{"compound": "BaSrLa2V2O8", "space_group": "Amm2", "method": "MACE-MPA-0 (machine-learned potential)", "remark": "doubtful: the cell and its end members may not have kept one structure", "energy of mixing from SrLaVO4 and BaLaVO4 in the Cmcm structure [meV/atom]": 4.188}
{"compound": "Ti5Pt4Pd", "space_group": "P4/mmm", "method": "DFT (PBEsol)", "remark": "without LO-TO splitting", "highest zone-center phonon frequency [cm-1]": 291}
{"compound": "URuB4", "space_group": "Cmmm, no. 65", "system": "neutral missing B atom (site 3 of 3), 24-atom simulation cell, with respect to the elemental phases", "method": "MACE-MPA-0 (machine-learned potential)", "formation energy [eV]": 1.26}
{"compound": "Ti9NbZn2", "space_group": "P4/mmm", "system": "Hf substituting for Ti (site 2 of 4), 1 in 18", "method": "DFT (PBEsol)", "substitution energy [eV]": 0.20}
{"compound": "NpIrSn(10-10) surface", "space_group": "P-62m, no. 189", "system": "film 19.0 angstroms in thickness", "method": "DFT-LDA", "remark": "doubtful: it includes the strain energy of another functional's geometry", "surface energy [J/m2]": 1.64}
{"compound": "BaSrSn2F12", "space_group": "R-3m, no. 166", "method": "DFT (PBEsol)", "elastic Debye temperature [K]": 269.7}
{"compound": "InPbClI2", "space_group": "Cmcm, no. 63", "system": "2D sheet, N = 2 layers", "method": "r2SCAN+rVV10", "ionization energy [eV]": 5.64}
{"compound": "AgCuTl2Cl6", "space_group": "I4/mmm, no. 139", "system": "neutral missing Cl atom (site 2 of 2), 30-atom simulation cell, with respect to the elemental phases", "method": "DFT (PBEsol)", "remark": "doubtful: the cell's symmetry or starting geometry may have kept it from a lower structure", "formation energy [eV]": 0.99}